Calculated properties

Crystal	Space group	Case	Theory	Remark	Interaction energy of the pair (negative for attraction) [eV]
Cd8LuS9	R3m	pair in the far arrangement	GGA-PBEsol	doubtful	0.312
Ca2In7Rh2Sn	P1	dopants on nearby sites	r²SCAN	doubtful	0.281